DFT results

amorphous InGaZnO4, O atom (bonded to 2 In, 1 Ga and 1 Zn at 1.85 to 2.49 Å), defect-free, quenched sample 1; DFT-r2SCAN (remark: such values missed their lab check; a learned potential made the glass); ¹⁷O C_Q: 3.35 MHz; electric field gradient asymmetry parameter: 0.25
In-Ga-Zn oxide (amorphous, 3:1:1 metal atomic ratio), O atom (of a hydroxyl; neighbours In at 2.27 Å (which has 6 O), In at 2.28 Å (6 O), In at 2.62 Å (6 O); H at 0.972 Å; 0.97 Å from the defect) at interstitial H (charge +1; as a hydroxyl; nearest metals In at 2.6 Å, In at 2.6 Å, In at 3.0 Å, Ga at 3.2 Å and In at 3.8 Å); DFT-r2SCAN (remark: such values missed their lab check; a learned potential made the glass); ¹⁷O C_Q: -6.28 MHz; electric field gradient asymmetry parameter: 0.52
In-Ga-Zn oxide (amorphous, 3:1:2 metal atomic ratio), O atom (bonded to 3 In and 1 Zn; 2.55 Å from the defect) at interstitial H (charge -1; as a hydroxyl; nearest metals Zn at 2.4 Å, Zn at 2.4 Å, Zn at 2.5 Å, In at 2.8 Å and In at 2.9 Å); HSE06 on r2SCAN geometries (remark: such values missed their lab check; a learned potential made the glass; metals trap two of the electrons, and in HSE06 such forms are almost never as stable as charge +1; the sign means little, as η is near 1); ¹⁷O C_Q: 1.37 MHz
Ga2O3 in the amorphous state, O atom (bonded to 3 Ga at 1.82 to 1.95 Å), defect-free, melt-quenched sample 3; DFT-r2SCAN (remark: such values missed their lab check; a learned potential made the glass); ¹⁷O C_Q: 3.37 MHz; electric field gradient asymmetry parameter: 0.89
amorphous InGaO_x (In/Ga = 3/1), O atom (bonded to 2 In and 1 Ga; 3.42 Å from the defect) (the lower in coupling of 2 such) at interstitial H (charge +1; as a hydroxyl; nearest metals In at 2.5 Å, In at 2.7 Å, In at 2.7 Å, Ga at 2.8 Å and Ga at 2.9 Å); LAK on r2SCAN geometries (remark: such values missed their lab check; a learned potential made the glass; includes a lasting rearrangement of the glass); ¹⁷O C_Q: 4.89 MHz
In-Ga-Zn oxide (amorphous, 2:1:2 metal atomic ratio), O atom (bonded to 2 In and 2 Zn; 3.61 Å from the defect) at an O vacancy (charge 0; the missing O was bonded to 3 In; nearest metals In at 1.8 Å, In at 1.9 Å, In at 2.5 Å, In at 3.2 Å and Zn at 3.5 Å); HSE06 on r2SCAN geometries (remark: such values missed their lab check; a learned potential made the glass); ¹⁷O C_Q: 2.96 MHz
amorphous In-Ga-Zn oxide (In:Ga:Zn = 4:1:1), O atom (bonded to 2 In and 1 Zn; to 3 In and 1 Zn without the defect; 3.65 Å from the defect) at interstitial H (charge -1; as a hydroxyl; nearest metals Ga at 2.4 Å, In at 2.6 Å, In at 2.7 Å, In at 2.8 Å and In at 3.2 Å); HSE06 on r2SCAN geometries (remark: such values missed their lab check; a learned potential made the glass; metals trap two of the electrons, and in HSE06 such forms are almost never as stable as charge +1; includes a lasting rearrangement of the glass); ¹⁷O C_Q: 2.81 MHz
amorphous In-Ga oxide (In:Ga = 1:5), O atom (bonded to 3 Ga at 1.86 to 1.91 Å), defect-free, quenched sample 1; LAK on r2SCAN geometries (remark: such values missed their lab check; a learned potential made the glass); ¹⁷O C_Q: 4.19 MHz
In-Ga-Zn oxide (amorphous, 1:4:1 metal atomic ratio), O atom (bonded to 1 In, 1 Ga and 1 Zn at 1.80 to 2.20 Å), defect-free, melt-quenched sample 2; r2SCAN with semicore states (remark: such values missed their lab check; a learned potential made the glass); ¹⁷O C_Q: 5.31 MHz
amorphous InZnO_x (In/Zn = 1/2), O atom (bonded to 2 In and 2 Zn; 2.60 Å from the defect) at an O vacancy holding two H (charge 0; as two H on metals; the missing O was bonded to 4 In; nearest metals In at 2.3 Å, In at 2.6 Å, In at 2.6 Å, In at 2.8 Å and Zn at 3.0 Å); DFT-r2SCAN (remark: such values missed their lab check; a learned potential made the glass; the sign means little, as η is near 1); ¹⁷O C_Q: -2.62 MHz; electric field gradient asymmetry parameter: 0.97
amorphous In-Zn oxide (In:Zn = 1:3), O atom (bonded to 1 In and 3 Zn; 3.77 Å from the defect) at an O vacancy holding one H (charge -1; as H on metal; the missing O was bonded to 1 In and 3 Zn; nearest metals Zn at 1.5 Å, Zn at 1.8 Å, In at 2.0 Å, Zn at 2.5 Å and Zn at 3.1 Å); DFT-r2SCAN (remark: such values missed their lab check; a learned potential made the glass; it may ionize in a larger cell; metals trap two of the electrons, and in HSE06 such forms are almost never as stable as charge +1); ¹⁷O C_Q: 5.38 MHz; electric field gradient asymmetry parameter: 0.78
amorphous In-Ga-Zn oxide (In:Ga:Zn = 5:1:6), O atom (bonded to 1 In and 3 Zn; 3.47 Å from the defect) at interstitial H (charge -1; as H on metal; nearest metals Zn at 1.7 Å, Zn at 1.8 Å, Zn at 2.7 Å, Zn at 3.1 Å and Zn at 3.2 Å); HSE06 on r2SCAN geometries (remark: such values missed their lab check; a learned potential made the glass; usually not the lowest form at this charge); ¹⁷O C_Q: -3.00 MHz